Computed values

FeCo2S4 (I41/amd), neutral Fe-on-Co antisite, 28-atom cell by LDA → mean density of states in a window of roughly ±0.4 eV centred on E_F 0.813 states/eV per atom
GdPdSb (P63mc), (10-10) surface, 11.8 Å film by MACE-MPA-0 (machine-learned potential) → specific surface energy 1.12 J m-2